| compound | symmetry | system | theory | result |
|---|---|---|---|---|
| beta-V2O5 | - | biaxial ε∥ = +1.2%, (001) plane | r²SCAN+D3(BJ) | longest distance from O to its first shell of neighbours 1.885 Å; strain normal to the (001) plane -1.327 % |
| Ba2SrPbPt2O6 | Cm | +1.6% biaxial strain in the (010) plane | HSE06 | longest distance from O to its first shell of neighbours 2.074 Å; strain normal to the (010) plane -0.650 % |
| GaAlSb2O8 | P2, No. 3 | biaxial ε∥ = +0.5%, (001) plane | r2SCAN | longest distance from O to its first shell of neighbours 2.072 Å; strain normal to the (001) plane -0.344 % |
| La6Te4SO | C2/m, No. 12 | at 2 GPa | r2SCAN | longest distance from O to its first shell of neighbours 2.733 Å; change in volume -2.825 % |
| TaLaO4 | Cmc2_1, No. 36 | - | r2SCAN | longest distance from O to its first shell of neighbours 2.095 Å |
| Rh2O3(II)-type In2O3 | - | [010] axis strained uniaxially by -0.75% | r2SCAN | longest distance from O to its first shell of neighbours 2.306 Å; mean transverse strain 0.243 % |
| C2H2O4 | P21/c | at 1 GPa | r²SCAN+D3(BJ) | longest distance from O to its first shell of neighbours 1.222 Å; change in volume -4.571 % |
| SO2 | P2_1, No. 4 | at 1.5 GPa | HSE06+D3 | longest distance from O to its first shell of neighbours 1.424 Å; change in volume -14.60 % |